HISS predicts that a free-standing 2D crystal of Hf₂NbTe₆ in C2/m, No. 12 (2-layer-thick film) has a work function of 4.86 eV.